baddeleyite-type hafnium oxide, silicon–aluminum complex (Si_{Hf}–Al_{Hf}), charge -1, C1 symmetry, local vibrational mode: the 2nd highest of 3 by PBEsol at r2SCAN's lattice (remark: its lab check passed, but had no case like this) -> wave number within the harmonic approximation 844 cm^-1
α-cristobalite SiO2(101) with a single-silanol density of 4.9 nm⁻², band of the O-H stretch of hydrogen-bonded OH bonded to Si (the lower in wavenumber of 2 such; one mode per cell) at the reacting site before the step O-Hf(C5H5)(NMe2)2* → O-HfH(C5H5)(NMe2)* + MeN=CH2 (earlier: HfCp(NMe2)3 binds at O-H and loses NMe2 as HNMe2), simulation cell of 1.6 nm² by rev-vdW-DF2 (remark: such values missed their lab check in r2SCAN+rVV10) -> wave number (harmonic) 2405 cm^-1
sapphire (alumina), nitrogen–fluorine complex (N_{O}–F_{O}), charge 0, C1 symmetry, local vibrational mode: the only one by r2SCAN meta-GGA (remark: its lab check passed, but had no case like this) -> wave number within the harmonic approximation 935 cm^-1, ν̃_harm (¹⁴N → ¹⁵N at the defect's N) 913 cm^-1
Si(100)-(2×1), with one H on each dimer atom, band of the Hf-N stretch of N bonded to two C and Hf (mixed with the rock of CH3 bonded to N; 2 modes per cell) at the reacting site after the step Si-H* + HfCp(NMe2)3 → Si-Hf(C5H5)(NMe2)2* + HNMe2, 1.2 nm² cell by GGA-PBEsol (remark: the product may have lower forms) -> intensity-weighted centroid of the harmonic frequencies 520 cm^-1
4H-silicon carbide [P6_3mc, hexagonal], oxygen–silicon complex (O_{i}–Si_{C}), 4H polytype, charge 0, C1 symmetry, local vibrational mode: the 2nd highest of 3 found about its light atoms, an asymmetric Si-Si-Si stretch, in a phonon gap by r2SCAN meta-GGA (remark: its lab check passed, but had no case like this; the structure changed as it relaxed) -> wave number within the harmonic approximation 700 cm^-1, harmonic frequency with the defect's ²⁸Si replaced by ³⁰Si 689 cm^-1, harmonic wavenumber (³⁰Si in place of ²⁸Si at a Si 2.13 Å from the defect's Si) 694 cm-1
wurtzite aluminum nitride [P6_3mc, hexagonal], hydrogen in an interstitial position, charge +1, C3v symmetry, local vibrational mode: the only one, mainly a stretch of N-H by r2SCAN meta-GGA -> wave number within the harmonic approximation 3564 cm^-1, harmonic wavenumber with deuterium substituted for the hydrogen atom of the defect 2592 cm^-1, harmonic wavenumber after ¹⁴N → ¹⁵N isotope substitution at an N site 1.01 Å from the defect H atom 3558 cm^-1
gaseous GeH2Cl, name: chlorogermyl radical by ωB97X-D3(BJ) -> harmonic vibrational frequency of mode 1 of 6 (ascending order) 433 cm^-1, harmonic vibrational frequency of mode 2 of 6 (ascending order) 603 cm^-1, harmonic vibrational frequency of mode 3 of 6 (ascending order) 681 cm^-1, harmonic vibrational frequency of mode 4 of 6 (ascending order) 846 cm^-1, harmonic vibrational frequency of mode 5 of 6 (ascending order) 2110 cm^-1, harmonic vibrational frequency of mode 6 of 6 (ascending order) 2150 cm^-1
wurtzite gallium nitride, substitutional phosphorus on the gallium site, charge +2, C3v symmetry, local vibrational mode: the highest of 5, 2-fold degenerate by RPBE at r2SCAN's lattice -> wave number within the harmonic approximation 797 cm^-1